formula  symmetry  case  method  remark  result
C5 N4  R3c  at 1.5 GPa  MACE-MPA-0+D3(BJ) (machine-learned potential)  -  lowest Γ-point phonon frequency excluding acoustic modes (imaginary reported as negative) -29.92 1/cm
Cd1 Pb6 S1 Te6  R3m  +1.5% biaxial strain in the (0001) plane  MACE-MPA-0 (machine-learned potential)  without LO-TO splitting  highest optical phonon frequency at Γ 200 1/cm
Cs2TiF6  P-3m1  on the lattice of Cs2HfF6  r2SCAN  -  average nearest-neighbor distance at the 6-coordinate Ti site 1.882 Å
Be1 O2 Rb2  I4/mmm  -  G0W0+BSE  -  binding energy E_bind of the lowest momentum-direct exciton 0.966 eV; index of refraction n at a wavelength of 589 nm accounting for electron-hole attraction 1.656
MgNiCuSn  F-43m  -  HSE03  -  elastic tensor component C44 73.86 GPa; Voigt-Reuss-Hill Poisson ratio ν_VRH 0.314; isotropic aggregate VP 4.727 km s⁻¹; polycrystalline shear wave velocity 2.462 km s⁻¹; Debye characteristic temperature from elastic data 331.6 K
Bi1 Sb3 Se6  Pm  -  rVV10  -  E_f -0.29 eV per atom
Cd1 Se1 Te1 Zn1  P3m1  -1.5% biaxial strain in the (0001) plane  HSE06  -  lowest Γ-point phonon frequency excluding acoustic modes (imaginary reported as negative) 25.59 1/cm
Li2HgSiTe4  I-42m  -  PET-OMat-S (machine-learned potential)  -  lowest Γ-point phonon frequency excluding acoustic modes (imaginary reported as negative) 35.12 1/cm